Computed values

According to r2SCAN, the FeRhAl2(110) surface in P4/mmm, #123 (thickness t = 6.2 Å) has an E_vac − EF of 4.7 eV.